First-principles data

formula  space group  case  theory  remark  substitution energy E$_{sub}$ [eV]
Sr$_2$As  I4/mmm  phosphorus-on-arsenic substitution, substituted fraction x = 1/10  PET-OMat-S (machine-learned potential)  -  0.2
AlIn$_2$N$_3$  P6$_3$mc  gallium-on-aluminum substitution, substituted fraction x = 1/8  DFT-HSE06  doubtful: it includes the strain energy of another functional's geometry  1.6
Au$_4$Pd$_2$Ca  I4/mmm  cadmium-on-palladium substitution, substituted fraction x = 1/8  vdW-DF2  doubtful: it includes the strain energy of another functional's geometry  -0.4
AlAuTa$_2$  Immm  copper-on-gold substitution, substituted fraction x = 1/9  DFT-HSE06  doubtful: it includes the strain energy of another functional's geometry  0.8
tetragonal FeSi$_2$  -  nickel-on-silicon substitution, substituted fraction x = 1/16  AM05  doubtful: it includes the strain energy of another functional's geometry  0.6
WCo  P63/mmc  Ni substituting for Co, 1 in 18  DFT-r2SCAN  -  -0.1
GaZn$_2$CuTe$_4$  I-42m  selenium-on-tellurium substitution, substituted fraction x = 1/20  DFT-HSE06  -  -0.3
HfGeO$_4$  I4$_1$/a  titanium-on-hafnium substitution, substituted fraction x = 1/4  DFT-r2SCAN  doubtful  2.5
Ga$_2$InP$_2$Sb  Imm2  germanium-on-phosphorus substitution (next to 4 Ga), substituted fraction x = 1/10  DFT-PBEsol  -  0.7
NbZr$_5$C$_5$  C2/m  sodium-on-zirconium substitution (site 1 of 3), substituted fraction x = 1/15  PET-OMAD-S (machine-learned potential)  -  3.8
Sn$_2$Co  I4/mcm  sodium-on-cobalt substitution, substituted fraction x = 1/8  DFT-r2SCAN  -  0.9
BeMgSi$_2$P$_4$  I-4  cadmium-on-magnesium substitution, substituted fraction x = 1/4  DFT-PBEsol  -  0.8
rhombohedral MoB$_2$  -  gallium-on-molybdenum substitution, substituted fraction x = 1/8  PET-OMat-S (machine-learned potential)  -  3.6
Ba2Zn2O2SeTe  P3m1  I substituting for Se, 1 in 4  r2SCAN+D3(BJ)  -  1.5
MgZr6Al  P4/mmm  In substituting for Mg, 1 in 4  BLYP  doubtful: it includes the strain energy of another functional's geometry  -0.7
ordered Si$_{0.5}$Sn$_{0.5}$  C2  antimony-on-tin substitution (site 3 of 5), substituted fraction x = 1/15  DFT-r2SCAN  doubtful  0.5